Computed values

| Formula | Symmetry | Case | Method | Remark | Result |
|---|---|---|---|---|---|
| ScAl4N5 | Cm, #8 | neutral aluminum vacancy defect (site 1 of 4), 50-atom cell | HSE06 hybrid DFT | - | theoretical occupied-unoccupied gap 1.529 eV; total magnetization of the cell 3 μB; largest atomic spin magnetic moment 0.641 μB |
| InGaZnO4 | R3m, #160 | substitutional erbium impurity at the indium site, 1 in 4 | r2SCAN meta-GGA | - | theoretical occupied-unoccupied gap 2.029 eV |
| Bi8Se5Cl | Cm, #8 | close pair | rSCAN | - | theoretical occupied-unoccupied gap 0.000 eV |
| rock-salt GaN | Fm-3m | Te substituting for Ga, 1 in 16 | r2SCAN meta-GGA | - | theoretical occupied-unoccupied gap 0.000 eV |
| Pb4S3Te | Amm2 | - | DFT (PBEsol) | - | theoretical occupied-unoccupied gap 0.060 eV |
| CaMnF5 | C2/c, #15 | substitutional cadmium impurity at the calcium site, 1 in 4 | r²SCAN0 | not the ground state | theoretical occupied-unoccupied gap 4.117 eV; total magnetization of the cell 16 μB; largest atomic spin magnetic moment 3.786 μB |
| SnGe7Se7Te | Pmm2 | - | optPBE-vdW | - | theoretical occupied-unoccupied gap 0.059 eV |
| inverse Heusler Mn2CoAl | - | substitutional hafnium impurity at the aluminum site, 1 in 8 | DFT (PBEsol) | doubtful: the moment doesn't fit the electron count, so bands are partly filled on this k-mesh | theoretical occupied-unoccupied gap 0.000 eV |
| Al7P6As | R3m, #160 | neutral phosphorus vacancy defect (site 3 of 6), 56-atom cell | PBEsol0 | - | theoretical occupied-unoccupied gap 0.000 eV |
| Sn2BiSbSe5 | Cm | neutral Sn-on-Sb antisite, 36-atom cell | r²SCAN+D3(BJ) | - | theoretical occupied-unoccupied gap 0.000 eV |
| 1T-SnSe2 | - | substitutional copper impurity at the tin site, 1 in 9 | HSE06 hybrid DFT | - | theoretical occupied-unoccupied gap 0.000 eV; total magnetization of the cell 1 μB; largest atomic spin magnetic moment 0.280 μB |
| Cu2InGaSe2Te2 | C2, #5 | substitutional arsenic impurity at the tellurium site, 12.5% As | vdW-DF2 | - | theoretical occupied-unoccupied gap 0.000 eV |
| Pb7SnS6Se2 | P2/m, #10 | - | DFT-LDA | - | theoretical occupied-unoccupied gap 0.021 eV |
| In7GaTe8 | C2, #5 | substitutional cadmium impurity at the indium site (site 5 of 5), 1 in 14 | SOGGA | - | theoretical occupied-unoccupied gap 0.000 eV |
| LuVO4 | C2/c, #15 | substitutional rhodium impurity at the vanadium site, 1 in 4 | AK13 | - | theoretical occupied-unoccupied gap 0.642 eV |
| ZrPdSi | Pnma, #62 | substitutional copper impurity at the palladium site, 12.5% Cu | DFT (PBEsol) | - | theoretical occupied-unoccupied gap 0.000 eV |
| In5Al3Sb8 | Pm | neutral Sb vacancy (site 8 of 8), 32-atom cell | HSE06 hybrid DFT | - | theoretical occupied-unoccupied gap 0.000 eV |
| In5Ga2AsSb6 | Cm | neutral Ga vacancy (next to 1 As and 3 Sb), 42-atom cell | SCAN0 | doubtful: a hybrid seldom loses a moment, so this one has probably kept a false state from its start | theoretical occupied-unoccupied gap 0.000 eV; total magnetization of the cell 0.000 μB; largest atomic spin magnetic moment 0.042 μB |
| Cd4HgS3Te2 | Cm, #8 | substitutional arsenic impurity at the tellurium site (next to 2 Cd and 2 Hg), 1 in 6 | DFT (PBEsol) | - | theoretical occupied-unoccupied gap 0.000 eV |
| HfMoSb4 | Cm, #8 | substitutional bismuth impurity at the antimony site (next to 3 Hf and 2 Mo), 1 in 32 | r2SCAN meta-GGA | - | theoretical occupied-unoccupied gap 0.015 eV |
| Mg3Ga2GeO8 | Cm, #8 | neutral oxygen vacancy defect (site 8 of 8), 28-atom cell | DSH | - | theoretical occupied-unoccupied gap 2.454 eV |
| Sn3S2Se4 | P-3m1, #164 | substitutional arsenic impurity at the sulfur site, 1 in 8 | PBEsol+D3(BJ) | - | theoretical occupied-unoccupied gap 0.000 eV |
| W2S3Te | P3m1 | P substituting for S (site 2 of 6), 1 in 18 | SCAN | - | theoretical occupied-unoccupied gap 0.000 eV |
| Sr2FeAuO6 | R-3 | - | optPBE-vdW | not the ground state | theoretical occupied-unoccupied gap 0.000 eV |
| Ga2SiO5 | Cmcm, #63 | substitutional nickel impurity at the gallium site, 12.5% Ni | DFT (PBEsol) | - | theoretical occupied-unoccupied gap 0.914 eV |
| InAl2As3 | P3m1, #156 | substitutional germanium impurity at the arsenic site (site 2 of 6), 1 in 24 | PBEsol0 | - | theoretical occupied-unoccupied gap 0.000 eV |
| Ag2InGaTe4 | I-42m, #121 | neutral gallium-on-silver antisite, 32-atom cell | r²SCAN+D3(BJ) | - | theoretical occupied-unoccupied gap 0.000 eV |
| Pb5STe4 | C2/m, #12 | substitutional bismuth impurity at the lead site (next to 6 Te), 1 in 15 | HSE06 hybrid DFT | - | theoretical occupied-unoccupied gap 0.000 eV |
| In3Ga2Al3As8 | P222, #16 | neutral arsenic-on-aluminum antisite (site 2 of 2), 32-atom cell | r²SCAN+D3(BJ)-ATM | - | theoretical occupied-unoccupied gap 0.077 eV |
| In3AlAs2Sb2 | R3m, #160 | substitutional magnesium impurity at the indium site (next to 4 Sb), 8.33% Mg | HSE06 hybrid DFT | - | theoretical occupied-unoccupied gap 0.000 eV |
| ZnMoN2 | P63mc, #186 | - | optB88-vdW | - | theoretical occupied-unoccupied gap 0.000 eV |
| Hg | P63/mmc, #194 | substitutional cadmium dopant (site 1 of 2), 6.25% Cd | BEEF-vdW | - | theoretical occupied-unoccupied gap 0.000 eV |